Simulation summary

CoIrLaSi2 [I-4m2, No. 119]
functional: LDA
cell volume per atom: 16.2 Å^3/atom

IrPt5 [C2/m], at 8 GPa
functional: r²SCAN
cell volume per atom: 14.7 Å^3/atom